Compound  Functional  Remark  εs
amorphous silicon magnesium barium oxide (Si0.56Mg0.32Ba0.12O1.56)  r2SCAN meta-GGA  a learned potential made the glass  7.33
amorphous aluminum hafnium strontium silicon oxide (Al0.39Hf0.26Sr0.19Si0.16O1.615)  r2SCAN meta-GGA  a learned potential made the glass  11.8
amorphous hafnium tantalum zirconium lead oxide (Hf0.61Ta0.17Zr0.17Pb0.05O2.035)  r2SCAN meta-GGA  a learned potential made the glass  20.0
amorphous Ge64Zr21Zn9Bi6 oxide  r2SCAN meta-GGA  a learned potential made the glass  10.9
amorphous indium germanium oxide (In0.7Ge0.3O1.65)  r2SCAN meta-GGA  a learned potential made the glass  14.0
amorphous tin indium zinc gallium oxide (Sn0.54In0.17Zn0.17Ga0.12O1.685)  r2SCAN meta-GGA  a learned potential made the glass  15.9
amorphous Al52B25Si23 oxide  r2SCAN meta-GGA  a learned potential made the glass  5.63
amorphous In50Al27Sn23 oxide  r2SCAN meta-GGA  a learned potential made the glass  14.7
amorphous Ta-Zr-O (cation ratio Ta:Zr = 88:12)  r2SCAN meta-GGA  a learned potential made the glass  19.4
amorphous Si73Y11Al10Mg6 oxynitride with 20% N  r2SCAN meta-GGA  a learned potential made the glass  7.36
amorphous aluminum titanium tellurium oxide (Al0.34Ti0.13Te0.53O1.83)  r2SCAN meta-GGA  a learned potential made the glass  14.6
amorphous Si33Ge32Te35  r2SCAN meta-GGA  a learned potential made the glass  18.5
amorphous Se-As-Ge (28 at.% As and 5 at.% Ge, balance Se)  r2SCAN meta-GGA  a learned potential made the glass  10.6
amorphous zinc tin indium silicon oxide (Zn0.35Sn0.3In0.2Si0.15O1.55)  r2SCAN meta-GGA  a learned potential made the glass  12.0
amorphous hafnium aluminum oxide (Hf0.63Al0.37O1.815)  r2SCAN meta-GGA  a learned potential made the glass  15.6
amorphous SiZrYON (16 at.% Si, 12.8 at.% Zr, 11.2 at.% Y, 30.6 at.% O and 29.4 at.% N)  r2SCAN meta-GGA  a learned potential made the glass  16.7